First-principles data

[r2SCAN ΔSCF on r2SCAN+rVV10 geometries] (0001)-oriented α-Al₂O₃ with its surface hydroxylated to 15.3 bridging OH per nm², O atom (in a molecule with no bond to the surface; bonded to C; accepting 2 H bonds from O) of intact adsorbed acetylacetone (enol), coverage 0.73 per nm² (remark: not checked against measurements; less sure, as electrons probably drifted into a level that the hole pulls down): core-level shift (CLS) of O 1s with respect to O bound to C in the free acetylacetone molecule = -0.78 eV, final-state (screening) part of the O 1s shift (relative to O bonded to C in gaseous Hacac) = -0.93 eV
[r2SCAN+rVV10] HfSiO₄ in non-crystalline form, reaction Hf-O + H2 → Hf-H + H-O of one molecule with one Hf-O bond, at one 2.07 Å bond picked as typical, with the attacked Hf bonded to 6 O, and the leaving O to 1 Si and 2 Hf at angles of 100° and 141° to the bond (remark: a learned potential made the glass): zero-point contribution to the precursor-state energy (referenced to the gas-phase molecule and pristine glass) = 0.12 eV
[r2SCAN+rVV10] H on Te's site in free-standing monolayer 2H-MoTe2: stable defect charge q (E_F = midgap) = 0.00 e
[ωB97M-V//r2SCAN+rVV10] H/Si(100)-(2×1) at one H per dimer atom, reaction Si-H* + Ru(tmm)(CO)3 → Si-Ru(CO)3(tmm·H)* (Ru(tmm)(CO)3 = tricarbonyl(trimethylenemethane)ruthenium), 1.18 nm² cell (remark: r2SCAN+rVV10 missed its lab check on barriers; from a constrained structure, not a true saddle): E_a from the adsorbed state = 1.90 eV, apparent barrier (transition state vs. separated reactants) = 1.42 eV
[r²SCAN] reduced-density amorphous InGaZnO₄ (ρ = 5.24 g cm⁻³), O atom (bonded to 2 In and 1 Zn; 3.86 Å from the defect) at interstitial H (charge -1; as H on metal; nearest metals In at 1.8 Å, In at 1.9 Å, Zn at 2.8 Å, Zn at 3.0 Å and Zn at 3.3 Å) (remark: such values missed their lab check; a learned potential made the glass; usually not the lowest form at this charge; includes a lasting rearrangement of the glass): nuclear quadrupole coupling constant C_Q of ¹⁷O = 4.95 MHz, electric-field-gradient (EFG) asymmetry η = 0.54
[PBEsol + Boltzmann transport with a constant relaxation time] Hf2Ga3 (Fdd2), r2SCAN structure, axes c < a < b (remark: the same calculation in r2SCAN missed its lab check on Hall coefficients for a constant mean free path): ordinary low-field Hall coefficient R_H for B ∥ a at 295 K (negative for electrons) = 2.69 ×10⁻¹⁰ m³/C, ordinary low-field Hall coefficient R_H for B ∥ b at 295 K (negative for electrons) = 0.564 ×10⁻¹⁰ m³/C, ordinary Hall resistivity per unit field ρ_H/B at 295 K for weak B along c (negative for electron-like conduction) = 6.33 ×10⁻¹⁰ m³/C, low-field ordinary Hall constant at 295 K, averaged over field directions (positive if hole-like) = 3.20 ×10⁻¹⁰ m³/C
[ωB97M-V/SMD//B3LYP-D4] F⁻-induced Si–O bond scission in the SiO₂ model cluster Si(OSiH₃)₂(OCH₃)-OSiH₃ in water, 3 further explicit waters, etchant at 1 mol/L, associative path (remark: this method missed its lab check): electronic energy of the reactant complex relative to the isolated reactants = -33.7 kJ mol⁻¹, electronic energy of TS1 (Si–F bond formation) relative to the isolated reactants = -44.5 kJ mol⁻¹, E_el(adduct intermediate) − E_el(separated reactants) = -59.8 kJ mol⁻¹, second-step (Si–O bond scission) transition-state electronic energy relative to the reactants at infinite separation = -2.6 kJ mol⁻¹, ΔE_elec of the product complex vs. separated reactants = -57.9 kJ mol⁻¹
[r2SCAN+rVV10] previously adsorbate-free (110) face of rutile-structure SnO₂ loaded with 2.3 HCl per square nanometer, 1.29 nm² cell (remark: from a provisional projection; sensitive to the slab's thickness): mean ICOHP per H–O bond, added H with 1 O neighbours = -9.04 eV, average H–O ICOBI of added H atoms coordinated to 1 O = 0.75
[ωB97M-V/C-PCM//B3LYP-D4] wet-etch reaction in which liquid water breaks the Si-Si bond of silicon modeled as a Si(OH)₃-SiH₃ cluster, 2 further explicit waters, in pure water, associative path (remark: this method missed its lab check; in ωB97M-V/SMD it lies below a neighboring minimum, so is no barrier from that side): relative Gibbs free energy of TS1 (Si-O bond forming and 2 H transfers, 25 °C, separated reactants set to zero) = 102.0 kJ mol⁻¹, relative free energy of the second transition structure (H transfer) at 25 °C, with the sum of the isolated reactants set to zero = 95.7 kJ mol⁻¹, Gibbs free energy of the fourth transition state (H transfer) relative to the separated reactants at 25 °C = 92.1 kJ mol⁻¹
[HSE06-D3//r2SCAN+rVV10] GaMe3 adsorbed on bare rutile TiO2(110), coverage 0.87 per nm², reacted: split into GaC2H6 (on O) and CH3 (on O), 1 Ga-C bond opened (remark: not checked against measurements; electrons probably enter the slab's conduction band, so it's sensitive to the cell and method; depends on the slab's thickness; other products may be lower): reaction energy for chemisorption from the gas, with reaction at the surface (negative = exothermic) = -1.06 eV
[r2SCAN+rVV10] perovskite SrSnO3, (001) film at -2% biaxial strain, space group P21/m (remark: not checked against measurements): effective CN of Sn atoms = 6, maximum Sn displacement from the ideal position = 0.00 Å, maximum O displacement from the ideal position = 0.44 Å
[scalar-relativistic LDA] single gas-phase pair of neutral Ti and Y atoms, lowest electronic state found, relative to the separate atoms (remark: not checked against measurements): pair interaction energy at an interatomic distance of 0.6 Å = 845.2 eV, pair interaction energy at an interatomic distance of 0.7 Å = 509.1 eV, pair interaction energy at an interatomic distance of 0.8 Å = 309.6 eV, pair interaction energy at an interatomic distance of 0.9 Å = 188.7 eV, pair interaction energy at an interatomic distance of 1 Å = 119.0 eV, pair interaction energy at an interatomic distance of 1.1 Å = 74.93 eV